Computed values

Formula, Space group, System, Functional, Surface energy per unit area [J m⁻²]
Br3CTh2, C2/m, (10-1) slab, r2SCAN+rVV10, 0.27
AgRuSc2, Fm-3m, (110) slab, r2SCAN+rVV10, 1.71